First-principles data

We ran vdW-DF-cx on CoNiCl$_6$ (P$\bar{3}$1m) and found that its electronic density of states near the Fermi level (within about 0.2 eV) is 0.477 states/eV per atom, its DOS spin polarization near E$_F$ is 94.68 % and its maximum atom-resolved spin moment is 0.749 μ_B.